crystal & system & theory & remark & energy of reactive adsorption from the gas phase, negative for exothermic adsorption [eV] \\
\hline
atomic F adsorbed on Ge(110), with one H on each top Ge atom & coverage 0.74 per nm², reacted: HF (with H from the surface, unbound) & HSE06-D3//r2SCAN+rVV10 & not checked against measurements; other products may be lower & -2.99 \\
O₂ on unpassivated NiAl(110) & coverage 1.08 per nm², reacted: split into 2 × O (on Al and Ni), 1 O-O bond opened & rev-vdW-DF2 & the same calculation in r2SCAN+rVV10 missed its lab check & -6.51 \\
SiMe3Cl adsorbed on hydroxylated monoclinic HfO2(-111), with 2.3 terminal OH and 2.3 bridging OH per nm² & coverage 0.76 per nm², reacted: split into SiC3H9 (on O) and Cl (on Hf), 1 Si-Cl bond opened & r2SCAN+rVV10 & not checked against measurements; other products may be lower & -1.88 \\
adsorbed H₂O on bare Mo(110) & coverage 0.89 per nm², reacted: split into OH (on Mo) and H (on Mo), 1 O-H bond opened & rev-vdW-DF2 & the same calculation in r2SCAN+rVV10 missed its lab check; other products may be lower & -2.10 \\
adsorbed HI on amorphous Al₂O₃ at an OH coverage of 7.2 groups per nm² & coverage 0.90 per nm², reacted: split into I (unbound) and H (on O), 1 I-H bond opened & ωB97M-V//r2SCAN+rVV10 & not checked against measurements; one small patch, and a learned potential made the glass; the surface is metastable, as it has a lower form; other products may be lower & -1.45 \\
SnCl4 adsorbed on bare Co(0001) & coverage 1.19 per nm², reacted: split into Sn (on Co) and 4 × Cl (on Co), 4 Sn-Cl bonds opened & vdW-DF2 & the same calculation in r2SCAN+rVV10 missed its lab check & -3.84 \\
COS on unpassivated RuAl(110) & coverage 1.00 per nm², reacted: split into CO (on Ru) and S (on Al and Ru), 1 S-C bond opened & rev-vdW-DF2 & the same calculation in r2SCAN+rVV10 missed its lab check; other products may be lower & -3.95 \\
SiH2(NHtBu)2 adsorbed on bare Si(100), with buckled dimers (p(2×2)) & coverage 0.42 per nm², reacted: split into SiC8H21N2 (on Si) and H (on Si), 1 Si-H bond opened & r2SCAN+rVV10 & this method missed its lab check; other products may be lower & -3.39 \\
(benzene)(1,3-cyclohexadiene)ruthenium adsorbed on Si0.5Ge0.5(100)-(2×1), with one H on each dimer atom & coverage 0.82 per nm², reacted: RuC12H15 (with H from the surface, on Si), 3 Ru-C bonds opened & RPBE-D3//r2SCAN+rVV10 & not checked against measurements; one random arrangement of the alloy; other products may be lower & -0.66 \\
BH3 adsorbed on α-cristobalite SiO2(101) with 2.4 OSiMe3 and 2.4 OH per nm² & coverage 0.61 per nm², reacted: BCH6 (with CH3 from the surface, on Si) & rev-vdW-DF2//r2SCAN+rVV10 & not checked against measurements; one of several forms of this termination; counts from the monomer, though the vapour can be largely dimers; other products may be lower & -0.87 \\
HI adsorbed on the hydroxylated anatase TiO₂ (001) surface (4.7 terminal OH nm⁻²) & coverage 0.78 per nm², reacted: split into I (on Ti) and H (on O), 1 I-H bond opened & rev-vdW-DF2//r2SCAN+rVV10 & not checked against measurements; the real surface's reconstruction is left out; other products may be lower & -0.69 \\
AlMe3 adsorbed on bare Pt(111) & coverage 0.94 per nm², reacted: split into AlCH3 (on Pt) and 2 × CH3 (on Pt), 2 Al-C bonds opened & rev-vdW-DF2 & the same calculation in r2SCAN+rVV10 missed its lab check; counts from the monomer, though the vapour can be largely dimers; other products may be lower & -3.43 \\
acetylacetone (enol) adsorbed on hydroxylated wurtzite ZnO(0001), with 5.6 bridging OH per nm² & coverage 0.92 per nm², reacted: split into C5H7O2 (on Zn) and H (on O), 1 O-H bond opened & ωB97M-V//r2SCAN+rVV10 & not checked against measurements; the slab has an unscreened polarization field; other products may be lower & -2.19 \\
CF2 adsorbed on TiN(111), with a full layer of O in the places of the next N, and H on one O in three & coverage 1.08 per nm², reacted: CHF2 (with H from the surface, on O) & r2SCAN+rVV10 & not checked against measurements; an idealized termination; other products may be lower & -2.83 \\
AlMe3 adsorbed on bare rutile SnO2(110) & coverage 0.78 per nm², reacted: split into AlCH3 (on O) and C2H6 (unbound), 2 Al-C bonds opened and 1 C-C bond formed & RPBE-D3//r2SCAN+rVV10 & not checked against measurements; electrons probably enter the slab's conduction band, so it's sensitive to the cell and method; depends on the slab's thickness; counts from the monomer, though the vapour can be largely dimers; other products may be lower & -3.96 \\
AlH3(NMe3) adsorbed on Ir(111), with a quarter layer of O in fcc hollows (2×2) & coverage 0.98 per nm², reacted: split into AlC3H11N (on Ir and O) and H (on Ir), 1 Al-H bond opened & vdW-DF2 & not checked against measurements; other products may be lower & -3.34 \\
N₂O adsorbed on clean cubic TaN(100) (distorted) & coverage 0.65 per nm², reacted: split into N2 (on Ta) and O (on Ta), 1 N-O bond opened & rev-vdW-DF2 & the same calculation in r2SCAN+rVV10 missed its lab check; the thin slab distorts; the surface is metastable, as it has a lower form; other products may be lower & -5.14 \\
TiCl₄ over W(110) half covered by a (2×1) O adlayer in threefold hollows & coverage 0.88 per nm², reacted: split into TiCl3 (on O and W) and Cl (on W), 1 Ti-Cl bond opened & r2SCAN+rVV10 & not checked against measurements; other products may be lower & -2.61 \\
HBr adsorbed on AlN(0001), with NH2 on three in four of the top Al atoms and NH3 on the rest & coverage 1.00 per nm², reacted: split into Br (unbound) and H (on N), 1 Br-H bond opened & RPBE-D3//r2SCAN+rVV10 & not checked against measurements; the slab has an unscreened polarization field; other products may be lower & -1.30 \\
AlCl₃/monoclinic ZrO₂(1̄11) adsorption system, bare surface & coverage 0.75 per nm², reacted: split into AlCl2 (on O and Zr) and Cl (on Zr), 1 Al-Cl bond opened & HSE06-D3//r2SCAN+rVV10 & not checked against measurements; counts from the monomer, though the vapour can be largely dimers; other products may be lower & -3.79 \\
MoOCl₄ adsorbed on a bare TiSi₂ (C54) (001) slab & coverage 0.64 per nm², reacted: split into MoCl2 (on Si and Ti), O (on Si and Ti) and 2 × Cl (on Ti), 1 Mo-O and 2 Mo-Cl bonds opened & rev-vdW-DF2 & not checked against measurements; the thin slab distorts; the surface is metastable, as it has a lower form; other products may be lower & -7.20 \\
HBr/NiSi(010) adsorption system, bare substrate, Pnma axes with b < a and b < c & coverage 0.89 per nm², reacted: split into Br (on Si) and H (on Si), 1 Br-H bond opened & RPBE & not checked against measurements; the thin slab distorts; the surface is metastable, as it has a lower form; other products may be lower & -1.72 \\
adsorbed SiCl₄ on bare Ta(110) & coverage 0.81 per nm², reacted: split into SiCl (on Ta) and 3 × Cl (on Ta), 3 Si-Cl bonds opened & vdW-DF2 & the same calculation in r2SCAN+rVV10 missed its lab check; other products may be lower & -5.43 \\
GaCl₃ on Ru(0001) with one hcp-hollow O per four surface Ru atoms in a (2×2) arrangement & coverage 0.99 per nm², reacted: split into GaCl (on Ru) and 2 × Cl (on Ru), 2 Ga-Cl bonds opened & vdW-DF2 & not checked against measurements; counts from the monomer, though the vapour can be largely dimers; other products may be lower & -1.66 \\
HF adsorbate on bixbyite Y₂O₃(111) bearing 3.1 bridging F per nm² from fluorination & coverage 0.52 per nm², reacted: split into F (on Y) and H (on O), 1 F-H bond opened & RPBE-D3//r2SCAN+rVV10 & not checked against measurements; other products may be lower & -2.06 \\
SiH4 adsorbed on bare diamond(100), with symmetric dimers (2×1) & coverage 0.99 per nm², reacted: split into SiH3 (on C) and H (on C), 1 Si-H bond opened & r2SCAN+rVV10 & this method missed its lab check; other products may be lower & -3.98 \\
O3 adsorbed on bare GaAs(110) & coverage 0.74 per nm², reacted: split into O2 (on As and Ga) and O (on Ga), 1 O-O bond opened & HSE06-D3//r2SCAN+rVV10 & the same calculation in r2SCAN+rVV10 missed its lab check; other products may be lower & -4.66 \\
NF₃/bixbyite-In₂O₃(111) (clean surface) & coverage 0.56 per nm², reacted: split into NO (with O from the surface, on O) and 3 × F (on In), 3 F-N bonds opened & rev-vdW-DF2//r2SCAN+rVV10 & not checked against measurements; other products may be lower & -5.80 \\
GeH4 adsorbed on bare Cu(111) & coverage 1.14 per nm², reacted: split into GeH3 (on Cu) and H (on Cu), 1 Ge-H bond opened & rev-vdW-DF2 & the same calculation in r2SCAN+rVV10 missed its lab check; other products may be lower & -0.81 \\